Computed values

With HSE06, we obtain for the C–Ca complex (CAl–CaAl) in alpha-Al₂O₃ (charge +1, spin 1/2, about C1 symmetry, nucleus: Al with 6 O at 1.80 to 2.00 Å, 1.8 Å from the atom with the most spin) (remark: a lower, rearranged state exists; the isotropic part lacks core polarization) an isotropic ²⁷Al HFCC of -19.1 MHz and a ²⁷Al dipolar hyperfine coupling b (A_∥ = a_iso + 2b) of 1.42 MHz.

Calculations on an Au atom occupying an Al lattice site (AuAl) in YAl₃N₄ in #8 (ordered alloy, Wyckoff position 2a, coordinated by 4 N at an average distance of 1.96 Å) with r2SCAN (remark: the spin is unsure) yield an unpaired electron number in the q = +4 state of 0.0, an unpaired electron number in the q = +3 state of 1, an unpaired electron number in the q = -1 state of 1, an unpaired electron number in the q = -2 state of 0.0, an Au site-projected magnetic moment inside the PAW augmentation sphere, defect charge +3 of 0.03 μ_B and an Au site-projected magnetic moment inside the PAW augmentation sphere, defect charge -1 of 0.20 μ_B.

With ωB97M-V/C-PCM//B3LYP-D4, we obtain for the splitting of the SiF-Si bond by NH₂O⁻ at a (111)-type corner atom of a water-solvated ten-atom silicon cage with dangling bonds saturated by hydrogen (3 added explicit waters, c(etchant) = 1 mol/L, along the associative path) (remark: this method missed its lab check) a G(reactant complex) − G(separated reactants) at 25 °C of 39.1 kJ/mol, a G(TS1) − G(separated reactants) for Si–O formation at 25 °C of 37.8 kJ/mol, a ΔG(INT1, adduct) at 25 °C relative to separated reactants of -25.9 kJ/mol, a Gibbs energy of the second transition state relative to the separated reactants (Si-O forms and Si-Si breaks, 25 °C) of 16.3 kJ/mol, a Gibbs free energy change at 25 °C from the separated reactants to the second intermediate, with the bond broken and a new group bonded to the central atom of 2.4 kJ/mol and a Gibbs free energy change at 25 °C from the isolated reactants to the third transition state (transfer of hydrogen) of 3.1 kJ/mol.

With r2SCAN+rVV10, we obtain for the reaction OH* + MeOH → OMe* + H2O (surface group's replacement) on OH-covered a-InGaZnO₄ with 6.9 OH sites per nm² (periodic cell with a 1.16 nm² cross section) (remark: not checked against measurements; one patch of a glass that a learned potential made) a reactant adsorption energy (negative if bound) of -1.05 eV, an E(separated products) − E(separated reactants) of 0.04 eV, a reaction energy from separated reactants to separated products at the most favorable site found of -0.04 eV, a reaction energy ΔE_r before product desorption, referenced to the separated reactants of -0.82 eV and a ΔE for desorption of the volatile product of 0.85 eV.

With HSE06, we obtain for B on Al's site next to a vacancy of N in wurtzite AlN in P63mc (charge +2, spin 1/2, about Cs symmetry, nucleus: Al with 3 N at 1.82 to 1.83 Å, 3.45 Å from the atom with the most spin) (remark: the isotropic part lacks core polarization) a ²⁷Al principal hyperfine constant A_ii (smallest in magnitude) of -1.91 MHz, an intermediate-magnitude principal component of A(²⁷Al) of -2.07 MHz and an aluminum-27 A-tensor principal value with the largest magnitude of 18.7 MHz.

Calculations on Ag segregant at the Ta-terminated Mo(110)/WC-type TaN(0001) coincidence interface (one solute atom per 1.05 nm², with TaN strained 1.4% and -0.7% to fit a 15:14 surface-cell match at 0.4° rotation) with PBEsol (remark: not checked against measurements; an idealized interface, with no sites tried inside the TaN) yield a segregation energy at the most stable site, relative to a substitutional site in bulk Mo (negative = favorable segregation) of -0.52 eV.

Calculations on the etch step *NH + HCl(g) → Cl (on 2 Mo) + *NH-H (HCl splitting its H-Cl bond; once the site has reacted with 1 HCl) on bare (001) surface of β-Mo₂N (lateral cell area of 1.44 nm²) with r2SCAN+rVV10 (remark: not checked against measurements; a barrierless path may exist; a higher saddle may lie on the way; a lower path may exist; r2SCAN+rVV10's magnetism here may be an artefact; the saddle covers only a later part of the step; the saddle covers only part of the step; the surface is metastable, as it has a lower form) yield a barrier height for the reverse reaction of 0.38 eV.

Calculations on a free-standing (1̄01) slab of monoclinic (P21/c) HfO₂ with 8 cation layers (35 Å² surface cell, 5 H₂O added to each of the top and bottom faces) with one-shot HSE06 on r2SCAN+rVV10 orbitals and geometries (remark: not checked against measurements; some molecules are loosely bound and turn easily; sensitive to the arrangement of H; the k-mesh can miss a band edge) yield an electron affinity from the bulk CBM, averaged over both surfaces of 0.94 eV.

Calculations on a Co atom occupying a Zn lattice site (CoZn) in ordered ZnSe₀.₂₅S₀.₇₅ in #215 (alloy with an ordered atomic arrangement) with r2SCAN with HSE06 band edges (remark: a further charge may be stable; this method missed its lab check) yield a lowest stable charge state q of -1 e.

Calculations on interstitial Ag in Aurivillius-phase SrBi2Ta2O9 in Cmc21 with HSE06 (remark: a lower state may be missing; less sure for a partly filled d or f shell; the host's gap is unsure; this method missed its lab check) yield an ε(3+/+) − E_v of 1.02 eV and an E_c − ε(3+/+) of 2.74 eV.

With binary-encounter-Bethe (BEB) theory on G0W0 levels//ωB97X-D3(BJ), we obtain for gaseous CrCp2 (name: bis(cyclopentadienyl)chromium) (remark: not checked against measurements) a maximum total electron-impact ionization cross section of 29.5 Å² and an electron ionization (EI) cross-section peak energy of 72 eV.

Calculations on the band of the antisymmetric Si-C stretch of CH3 bonded to Si (mixed with the rock of CH3 bonded to Si; the lower in wavenumber of 2 such; one mode per cell) at the reacting site after the step N-H* + SiMe3(NMe2) → N-SiMe2(NMe2)* + CH4 on β-Si₃N₄(0001) surface terminated with 6.0 NH₂ and 6.0 NH per nm² (lateral cell size 1.5 nm²) with r2SCAN+rVV10 (remark: such values missed their lab check in r2SCAN+rVV10; the product may have lower forms) yield a wave number (harmonic) of 675 cm-1 and an ω_harm (D in place of H) of 542 cm-1.

With HSE06, we obtain for chlorine interstitial near the heterointerface of an amorphous Al₂O₃ film on amorphous InGa₃Zn₂O₈ (depth 1.3 Å in a-InGa₃Zn₂O₈ from interface 2, q = +1: 1 Ga, 1 In and 1 Zn neighbours, q = -1: 1 Ga and 1 Zn neighbours) (remark: one site in one model; a metastable level; the glass itself may hold the carrier; includes a wider rearrangement of the stack; involves a charge at which the stack's own anions bond to each other; the defect moves or rebonds away from this site; not converged with the cell's size; this method missed its lab check) a +1/0 CTL referenced to the VBM of amorphous InGa₃Zn₂O₈ of 2.17 eV, a CTL (+1/0) depth below the a-InGa₃Zn₂O₈ CBM of 0.69 eV, a +1/0 CTL referenced to the VBM of amorphous Al₂O₃ of 1.79 eV and a CTL (+1/0) depth below the a-Al₂O₃ CBM of 3.65 eV.

Calculations on GaAs:Sn (F-43m, [Sn] = 1.4×10²¹ cm⁻³, 6.25% of the As sublattice) (periodic dopants in the neutral charge state, lattice vectors of the r2SCAN-relaxed undoped host) with r2SCAN (remark: not checked against measurements) yield a calculated bandgap shift caused solely by the dopants' lattice strain of -0.133 eV.

With HSE06-D3(BJ)//r2SCAN+rVV10, we obtain for the etch step (*O)SnF3 + H2O(g) → *OH + SnF3(OH)(g) (H2O breaking the last Sn-O back bond; once the site has reacted with 2 HF; Sn in place of the reacting Si atom; the site also has a dative bond to *OH) on single-silanol-terminated (101) surface of α-cristobalite SiO₂ with a hydroxyl density of 4.9 nm⁻² (periodic slab with a lateral area of 1.63 nm²) (remark: not checked against measurements; other bonds change too) an E(separated products) − E(separated reactants) of 1.33 eV and a reaction energy before product desorption (relative to isolated reactants) of -0.35 eV.

Calculations on Tc on Zr's site in monoclinic ZrO2 in P21/c (net spin 3 μB at charge 0 and 2 μB at charge -1) with HSE06 (remark: the host also self-traps holes; such values missed their lab check) yield an emission linewidth at 0 K for hole capture by the -1 charge state of 0.55 eV.

With r2SCAN+rVV10, we obtain for the short-circuited NbN(111)/Pca2_1-Hf₀.₅Zr₀.₅O₂(001)/NbN(111) heterostructure with each electrode terminated by its Nb plane (thickness: 8 cation planes, alloy: ordered, electrodes: NbN (B1) strained to the film, model: abrupt single-domain, P reference: cubic fluorite) (remark: this method missed its lab check; an electrode reconstructed; electrons in the film probably pin an interface's barrier; includes any change in the interface's bonding) a change in the interfacial barrier E_C − E_F on ferroelectric switching (P away from minus toward the electrode) of 0.59 eV.

Calculations on an N atom (in C8H25N4Zr; bonded to H, 2 C and Zr) of reacted Zr(NMe2)4 (turned into C8H25N4Zr (with H from the slab, on O)) on Si0.5Ge0.5(100), with OH on each dimer's Si and H on its Ge, on alternate sides of the row (coverage 0.82 per nm²) with PBEsol ΔSCF on r2SCAN+rVV10 geometries (remark: its lab check passed, but had no case like this; one random arrangement of the alloy; other products may be lower) yield a N 1s binding energy (referenced to the vacuum level of the adsorbate-free surface, calibrated to one measured line) of 404.33 eV.

Calculations on F diffusion in bulk Rh with r2SCAN+rVV10 (remark: the same calculation in r2SCAN missed its lab check) yield a Q (formation + migration) of 2.50 eV.

Calculations on an Os atom occupying an In lattice site (OsIn) in cubic In₂O₃ (charge +1, spin 1, on the In site with 6 O at a mean 2.18 Å, about Ci symmetry, nucleus: In with 6 O at 2.13 to 2.24 Å, 3.36 Å from the atom with the most spin, mean of 2 alike) with DD-PBE0 on HSE06 geometries (remark: rough, as it's sensitive to the k-mesh; the isotropic part lacks core polarization) yield a Fermi contact hyperfine parameter a of ¹¹⁵In of -6.13 MHz and a ¹¹⁵In dipolar hyperfine coupling T (A∥ = A_iso + 2T) of 0.66 MHz.

With r2SCAN ΔSCF on r2SCAN+rVV10 geometries, we obtain for a Cl atom (bonded to Mo) of intact adsorbed MoOCl4 on clean CoSi₂(111) surface with Si–Co–Si trilayer termination (coverage = 0.91/nm2) (remark: its lab check passed, but had no case like this; partly dissociated, with a bond stretched by over 18%; at best metastable, as a reacted form is lower; a charge-transfer final state, so the main line may lie higher) a Cl 2p3/2 core-level binding energy relative to E_F (calibrated against one experimental peak) of 197.56 eV.

With HSE06 on r2SCAN geometries, we obtain for an In atom (bonded to 6 O at 2.16 to 2.21 Å) in amorphous In-Zn oxide (In:Zn = 1:1) (defect-free, quenched sample 6) (remark: such values missed their lab check, which had only other elements; a learned potential made the glass) an indium-115 quadrupolar coupling C_Q of 184 MHz.

Calculations on the reaction Al(CH3)2Cl* → Al(CH3)2* + Cl* on Al/Sc-terminated Al3Sc(111) precovered with 7.7 Br per nm² (1.16 nm² cell) with harmonic transition-state theory on optB88-vdW//rev-vdW-DF2 (remark: the same calculation in rev-vdW-DF2 missed its lab check on clean surfaces' barriers; the saddle has no imaginary mode on a rigid slab; the saddle is mainly another motion than the bond's breaking; may be too fast, as any rise to the separated fragments isn't counted) yield a 200 °C forward rate constant, log10(k/s⁻¹) of -0.4, a 300 °C forward rate constant, log10(k/s⁻¹) of 1.6 and a 400 °C forward rate constant, log10(k/s⁻¹) of 2.9.

Calculations on the reaction Se-Se + H2O → Se-OH + H-Se of one molecule with one Se-Se bond in vitreous As₂Se₃ (one 2.37 Å bond taken as representative, with the attacked Se bonded to 1 Se and 1 As and the leaving Se bonded to 1 Se and 1 As at an angle of 101° to the bond) with r2SCAN+rVV10 (remark: a learned potential made the glass) yield a ZPE correction to the energy of the reactant complex (relative to the isolated molecule and pristine glass) of 0.07 eV, a zero-point energy (ZPE) contribution to the transition state energy, referenced to the isolated molecule and the empty glass of -0.06 eV and a zero-point contribution to the energy of reaction (referenced to the isolated molecule and pristine glass) of -0.01 eV.

Calculations on SiBrI3 adsorbed on Si-terminated ZrSi2(021) (axes c < a < b) with detailed balance with unit sticking on rev-vdW-DF2 (remark: this method missed its lab check on binding energies; an adsorbed state has a lower form, perhaps behind a barrier; some starts fell apart, so it may be short-lived) yield a common logarithm of the desorption rate coefficient k_des in s⁻¹ at 200 °C of 6.9, a common logarithm of the desorption rate coefficient k_des in s⁻¹ at 300 °C of 8.5 and a common logarithm of the desorption rate coefficient k_des in s⁻¹ at 400 °C of 9.6.

Calculations on a Ga atom (bonded to 4 O; 3.97 Å from the defect) at an O vacancy (charge 0; the missing O was bonded to 1 Ga and 3 Zn; nearest metals Ga at 1.6 Å, Zn at 1.6 Å, Zn at 2.1 Å, Zn at 2.4 Å and Ga at 3.4 Å) in amorphous phase of In-Ga-Zn-O with 1:3:6 cation stoichiometry with LAK on r2SCAN geometries (remark: such values missed their lab check; a learned potential made the glass) yield a gallium-71 quadrupolar coupling C_Q of 25.5 MHz.

Calculations on the aqueous reaction CH3C(O)OOH + H12Si6 (SMILES [SiH2]1[SiH2][SiH2][SiH2][SiH2][SiH2]1) → CH3COOH + H12OSi6 (SMILES O1[SiH2][SiH2][SiH2][SiH2][SiH2][SiH2]1) (undissociated molecules at 1 mol/L in pure water, no explicit solvent) with PBE0-D3(BJ)/SMD//B3LYP-D4 (remark: checked against only a few measurements) yield a reaction Gibbs energy Δ_rG at 25 °C of -451.8 kJ/mol.

With r2SCAN, we obtain for a Ga atom (bonded to 4 O; 3.75 Å from the defect) at interstitial H (charge +1; as a hydroxyl; nearest metals Ga at 2.4 Å, Ga at 2.5 Å, In at 2.6 Å, Ga at 2.9 Å and In at 3.3 Å) in a-InGaO (In:Ga = 1:2) (remark: not checked against measurements; a learned potential made the glass; includes a lasting rearrangement of the glass; without the cell's charged background, about 0.2 eV higher per unit of positive charge; with the core hole its sign may differ) an initial-state chemical shift of the Ga 1s binding energy from its mean in the defect-free film of -0.07 eV and an initial-state Ga 1s core-level binding energy shift relative to the same atom in the defect-free structure of -0.03 eV.

Calculations on S migration by the interstitial mechanism in Ta in P42/mnm (in the fastest direction, along [001]) with r2SCAN + harmonic transition-state theory (remark: not checked against measurements) yield a log10 of the diffusion coefficient in m²/s at 100 °C of -20.4, a log10 of the diffusion coefficient in m²/s at 400 °C of -14.1, a log10 of the diffusion coefficient in m²/s at 800 °C of -11.2, an Arrhenius activation energy E_a of diffusion at 400 °C of 1.04 eV and a base-10 logarithm of the Arrhenius prefactor for diffusion in m²/s at 400 °C of -6.3.

With LAK + Landauer transport, we obtain for Si at the Σ13 (431)[-111] symmetric tilt grain boundary in fcc Cu (substituting for Cu, 3.07 solute atoms per nm²) (remark: the same calculation in r2SCAN missed its lab check on pure metals' clean boundaries; may not be converged) an additional specific resistance due to the solute of 0.17 fΩ m², a Sharvin-corrected specific resistance of 0.317 fΩ m², a R̄ of 26.8 % and a specific Landauer conductance (per unit area) of 0.8444 ×10¹⁵ S/m².

With TASK on r2SCAN geometries, we obtain for BP (F-43m) with Be on 6.25% of the B sites (2.7×10²¹ cm⁻³) (periodic array of neutral dopants, at the undoped r2SCAN lattice, no spin-orbit coupling) (remark: not checked against measurements) a dopant scattering strength for holes 0.48 eV from the band edge at scattering vector 0.98 Å⁻¹, as rms matrix element times cell volume of 84 eV Å³.

Calculations on α-Ga2O3 (R-3c) with In on 3.12% of the Ga sites (1.3×10²¹ cm⁻³) (periodic array of neutral dopants, at the undoped r2SCAN lattice, no spin-orbit coupling) with HSE06 on r2SCAN geometries (remark: not checked against measurements) yield an electron–dopant coupling strength (RMS matrix element × cell volume, Δk = 0.70 Å⁻¹, 1.31 eV from the CB edge) of 13 eV Å³.